First-principles data

| formula | system | method | remark | result |
|---|---|---|---|---|
| bare Ru(0001) | C atom (in CH3Al; bonded to 3 H and Al) of reacted AlHMe2 (split into CH4Al (on Ru) and CH3 (on Ru)), coverage 0.99 per nm² | RPBE ΔSCF on r²SCAN+rVV10 geometries | its lab check passed, but had no case like this; other products may be lower | C 1s core-electron binding energy (CEBE) from E_F on a scale anchored to one measured line 283.45 eV |
| a-SiO2 (4.1 OH/nm²) | C atom (in C11H24N3Zr; bonded to H, 2 C and Zr; one of 5 alike) of reacted ZrCp(NMe2)3 (turned into C11H24N3Zr (with H from the slab, on O)), adsorbed at an areal density of 0.69/nm² | HSE06 ΔSCF on r²SCAN+rVV10 geometries | its lab check passed, but had no case like this; one small patch, and a learned potential made the glass; the surface is metastable, as it has a lower form; other products may be lower | binding energy E_b of the carbon 1s level with respect to the vacuum level of the surface without adsorbates (calibrated to one measured line) 289.84 eV |
| clean Ir(111) | C atom (bonded to H, O and 2 C) of intact adsorbed AlMe2(OiPr), adsorbed at an areal density of 0.98/nm² | r²SCAN ΔSCF on r²SCAN+rVV10 geometries | its lab check passed, but had no case like this; partly dissociated, with a bond stretched by over 18% | C 1s core-electron binding energy (CEBE) from E_F on a scale anchored to one measured line 285.62 eV |
| clean Co(0001) | C atom (in C2H5; bonded to 2 H and C, and to 3 Co of the surface) of reacted EtI (split into C2H5 (on Co) and I (on Co)), adsorbed at an areal density of 1.19/nm² | RPBE ΔSCF on r²SCAN+rVV10 geometries | its lab check passed, but had no case like this; other products may be lower | C 1s core-electron binding energy (CEBE) from E_F on a scale anchored to one measured line 284.24 eV |
| clean TiN(100) surface | C atom (in C3H8N; bonded to 3 H and N) of the adsorbed product of the step Hf(NEtMe)4 → Hf(NEtMe)3* + NEtMe*, adsorbed at an areal density of 0.86/nm² | r²SCAN ΔSCF on r²SCAN+rVV10 geometries | its lab check passed, but had no case like this; the product may have lower forms; the hole is probably overscreened in this small cell | C 1s core-electron binding energy (CEBE) from E_F on a scale anchored to one measured line 286.25 eV |
| gaseous tris(diethylamido)gallium (Ga(NEt2)3) | C atom (bonded to 3 H and C; one of 6 alike), isolated molecule | RPBE ΔSCF on r²SCAN+rVV10 geometries | its lab check passed, but lacked some of these elements | C 1s ionization potential (IP, relative to vacuum, aligned to one experimental line) 290.01 eV; ΔE_B(C 1s) relative to C bound to 4 H in CH4(g) -0.83 eV |
| HfO2(-111) (monoclinic, hydroxylated, 2.3 terminal OH nm⁻² + 2.3 bridging OH nm⁻²) | C atom (bonded to H, N and C; one of 2 alike) of intact adsorbed pyridine, adsorbed at an areal density of 0.76/nm² | HSE06 ΔSCF on r²SCAN+rVV10 geometries | its lab check passed, but had no case like this | binding energy E_b of the carbon 1s level with respect to the vacuum level of the surface without adsorbates (calibrated to one measured line) 291.46 eV |
| gaseous isopropoxodimethylaluminium (AlMe2(OiPr)) | C atom (bonded to 3 H and Al; one of 2 alike), isolated molecule | PBEsol ΔSCF on r²SCAN+rVV10 geometries | its lab check passed, but lacked some of these elements | C 1s ionization potential (IP, relative to vacuum, aligned to one experimental line) 289.63 eV; ΔE_B(C 1s) relative to C bound to 4 H in CH4(g) -1.21 eV |
| gaseous aniline | C atom (bonded to H and 2 C; C-C 1.39 Å; the higher in binding energy of 2 such; one of 2 alike), isolated molecule | r²SCAN ΔSCF on r²SCAN+rVV10 geometries | - | C 1s ionization potential (IP, relative to vacuum, aligned to one experimental line) 290.07 eV; ΔE_B(C 1s) relative to C bound to 4 H in CH4(g) -0.77 eV; initial-state contribution to the carbon 1s chemical shift from carbon with 4 bonded hydrogen neighbours in CH4 vapour 0.58 eV; final-state relaxation contribution to the C 1s chemical shift from carbon bonded to 4 hydrogen atoms in the free CH4 molecule -1.35 eV |
| (OH + H)/Si(100)-(2×1) (one pair per dimer, all OH on one side of the row) | C atom (in a molecule with no bond to the surface; bonded to H, O and 2 C) of intact adsorbed iPrOH, adsorbed at an areal density of 0.85/nm² | PBEsol ΔSCF on r²SCAN+rVV10 geometries | - | binding energy E_b of the carbon 1s level with respect to the vacuum level of the surface without adsorbates (calibrated to one measured line) 290.94 eV |
| Si0.5Ge0.5(100)-(2×1), with one H on each dimer atom | C atom (in C3H7O2; bonded to 3 H and C) of reacted EtCOOH (turned into C3H7O2 (with H from the slab, on Si)), coverage 0.82 per nm² | HSE06 ΔSCF on r²SCAN+rVV10 geometries | one random arrangement of the alloy; other products may be lower | binding energy E_b of the carbon 1s level with respect to the vacuum level of the surface without adsorbates (calibrated to one measured line) 289.79 eV |
| clean Rh(111) | C atom (in CH3; bonded to 3 H, and to 3 Rh of the surface; one of 2 alike) of reacted InMe3 (split into CH3In (on Rh) and 2 × CH3 (on Rh)), adsorbed at an areal density of 1.01/nm² | RPBE ΔSCF on r²SCAN+rVV10 geometries | its lab check passed, but had no case like this; other products may be lower | C 1s core-electron binding energy (CEBE) from E_F on a scale anchored to one measured line 284.16 eV |
| bare RuAl(110) | C atom (bonded to 3 C and Ru; one of 3 alike) of intact adsorbed (2,4-dimethylpentadienyl)(ethylcyclopentadienyl)ruthenium, coverage 1.00 per nm² | RPBE ΔSCF on r²SCAN+rVV10 geometries | its lab check passed, but had no case like this; partly dissociated, with a bond stretched by over 18% | C 1s core-electron binding energy (CEBE) from E_F on a scale anchored to one measured line 284.39 eV |
| clean β-Si3N4(0001) surface | C atom (bonded to H, 2 C and Ru, and to Si of the surface) of intact adsorbed RuCp2, adsorbed at an areal density of 0.67/nm² | PBEsol ΔSCF on r²SCAN+rVV10 geometries | its lab check passed, but had no case like this; the surface is metastable, as it has a lower form; partly dissociated, with a bond stretched by over 18% | binding energy E_b of the carbon 1s level with respect to the vacuum level of the surface without adsorbates (calibrated to one measured line) 291.02 eV |
| bare W(110) | C atom (in C8H23HfN4; bonded to 3 H and N; one of 7 alike) of reacted Hf(NMe2)4 (split into C8H23HfN4 (on W) and H (on W)), coverage 0.88 per nm² | PBEsol ΔSCF on r²SCAN+rVV10 geometries | its lab check passed, but had no case like this; other products may be lower | C 1s core-electron binding energy (CEBE) from E_F on a scale anchored to one measured line 285.49 eV |
| gaseous triethoxoaluminium (Al(OEt)3) | C atom (bonded to 3 H and C; one of 3 alike), free gas-phase molecule | r²SCAN ΔSCF on r²SCAN+rVV10 geometries | its lab check passed, but lacked some of these elements | C 1s ionization potential (IP, relative to vacuum, aligned to one experimental line) 290.50 eV; ΔE_B(C 1s) relative to C bound to 4 H in CH4(g) -0.34 eV; initial-state contribution to the carbon 1s chemical shift from carbon with 4 bonded hydrogen neighbours in CH4 vapour 0.23 eV; final-state relaxation contribution to the C 1s chemical shift from carbon bonded to 4 hydrogen atoms in the free CH4 molecule -0.57 eV |
| clean Mo(110) | C atom (bonded to 3 H and C; one of 2 alike) of intact adsorbed iPrOH, adsorbed at an areal density of 0.89/nm² | RPBE ΔSCF on r²SCAN+rVV10 geometries | the hole is probably overscreened in this small cell | C 1s core-electron binding energy (CEBE) from E_F on a scale anchored to one measured line 285.57 eV |
| amorphous Al2O3 with 7.2 F per nm² | C atom (bonded to H, O and 2 C) of intact adsorbed iPrOH, coverage 0.90 per nm² | PBEsol ΔSCF on r²SCAN+rVV10 geometries | its lab check passed, but had no case like this; one small patch, and a learned potential made the glass; the surface is metastable, as it has a lower form | binding energy E_b of the carbon 1s level with respect to the vacuum level of the surface without adsorbates (calibrated to one measured line) 293.41 eV |
| bare C54-TiSi2(001) | C atom (bonded to 3 H and C, and to Ti of the surface; one of 2 alike) of intact adsorbed GaEt3, coverage 0.64 per nm² | PBEsol ΔSCF on r²SCAN+rVV10 geometries | its lab check passed, but had no case like this; the thin slab distorts; the surface is metastable, as it has a lower form; at best metastable, as a reacted form is lower | C 1s core-electron binding energy (CEBE) from E_F on a scale anchored to one measured line 284.95 eV |
| pristine CoSi2(111) terminated by a complete Si–Co–Si triple layer | C atom (bonded to 2 H, O and C) of intact adsorbed EtOH, adsorbed at an areal density of 0.91/nm² | PBEsol ΔSCF on r²SCAN+rVV10 geometries | its lab check passed, but had no case like this | C 1s core-electron binding energy (CEBE) from E_F on a scale anchored to one measured line 286.76 eV |
| bare monoclinic ZrO2(-111) | C atom (in C3H9Si; bonded to 3 H and Si; one of 3 alike) of reacted SiMe3Cl (split into C3H9Si (on O) and Cl (on Zr)), coverage 0.75 per nm² | PBEsol ΔSCF on r²SCAN+rVV10 geometries | its lab check passed, but had no case like this; other products may be lower | binding energy E_b of the carbon 1s level with respect to the vacuum level of the surface without adsorbates (calibrated to one measured line) 289.39 eV |
| bare NiAl(110) | C atom (in C5MoO5; bonded to O and Mo; one of 5 alike) of reacted Mo(CO)6 (split into C5MoO5 (on Al and Ni) and CO (on Ni)), coverage 1.08 per nm² | RPBE ΔSCF on r²SCAN+rVV10 geometries | its lab check passed, but had no case like this; other products may be lower | C 1s core-electron binding energy (CEBE) from E_F on a scale anchored to one measured line 285.94 eV |
| clean Cu(111) | C atom (in C3H7Cl2Si; bonded to 2 H and 2 C) of reacted Si(nPr)Cl3 (split into C3H7Cl2Si (on Cu) and Cl (on Cu)), adsorbed at an areal density of 1.14/nm² | RPBE ΔSCF on r²SCAN+rVV10 geometries | its lab check passed, but had no case like this; other products may be lower | C 1s core-electron binding energy (CEBE) from E_F on a scale anchored to one measured line 284.36 eV |
| unpassivated germanium (100) in the p(2×2) tilted-dimer structure | C atom (bonded to 2 C and N) of intact adsorbed aniline, adsorbed at an areal density of 0.78/nm² | HSE06 ΔSCF on r²SCAN+rVV10 geometries | less sure, as electrons probably drifted into a level that the hole pulls down | binding energy E_b of the carbon 1s level with respect to the vacuum level of the surface without adsorbates (calibrated to one measured line) 291.23 eV |
| gaseous hexafluoroacetylacetone (enol) (Hhfac) | C atom (bonded to 3 F and C; C-F 1.34 Å, C-C 1.52 Å), free gas-phase molecule | RPBE ΔSCF on r²SCAN+rVV10 geometries | - | C 1s ionization potential (IP, relative to vacuum, aligned to one experimental line) 298.69 eV; ΔE_B(C 1s) relative to C bound to 4 H in CH4(g) 7.85 eV |
| clean AlN(10-10) surface | C atom (bonded to 3 H and Si; one of 3 alike) of intact adsorbed SiMe3Cl, adsorbed at an areal density of 1.08/nm² | HSE06 ΔSCF on r²SCAN+rVV10 geometries | its lab check passed, but had no case like this; at best metastable, as a reacted form is lower | binding energy E_b of the carbon 1s level with respect to the vacuum level of the surface without adsorbates (calibrated to one measured line) 289.74 eV |
| gaseous trimethyl(pyrrolidino)silane (SiMe3(NC4H8)) | C atom (bonded to 3 H and Si; one of 3 alike), free gas-phase molecule | HSE06 ΔSCF on r²SCAN+rVV10 geometries | - | C 1s ionization potential (IP, relative to vacuum, aligned to one experimental line) 289.59 eV; ΔE_B(C 1s) relative to C bound to 4 H in CH4(g) -1.25 eV |
| gaseous ethylbenzene (PhEt) | C atom (bonded to H and 2 C; the 2nd highest in binding energy of 3 such), isolated molecule | HSE06 ΔSCF on r²SCAN+rVV10 geometries | - | C 1s ionization potential (IP, relative to vacuum, aligned to one experimental line) 290.07 eV; ΔE_B(C 1s) relative to C bound to 4 H in CH4(g) -0.77 eV |
| pristine (010) facet of Pnma NiSi (smallest lattice constant b) | C atom (in C2H6ClSi; bonded to 3 H and Si; one of 2 alike) of reacted SiMe2Cl2 (split into C2H6ClSi (on Ni and Si) and Cl (on Si)), adsorbed at an areal density of 0.89/nm² | RPBE ΔSCF on r²SCAN+rVV10 geometries | its lab check passed, but had no case like this; the thin slab distorts; the surface is metastable, as it has a lower form; other products may be lower | C 1s core-electron binding energy (CEBE) from E_F on a scale anchored to one measured line 284.17 eV |
| gaseous N,N'-diisopropyl-N'',N''-dimethylguanidine (Hguan) | C atom (bonded to H, N and 2 C; C-N 1.45 Å, C-C 1.52 to 1.53 Å), isolated molecule | RPBE ΔSCF on r²SCAN+rVV10 geometries | - | C 1s ionization potential (IP, relative to vacuum, aligned to one experimental line) 290.76 eV; ΔE_B(C 1s) relative to C bound to 4 H in CH4(g) -0.08 eV |